Computed values

Cs3RbPd2H8 (space group P-4); SOGGA (remark: doubtful: it includes the strain energy of another functional's geometry); E_f: -0.3 eV/atom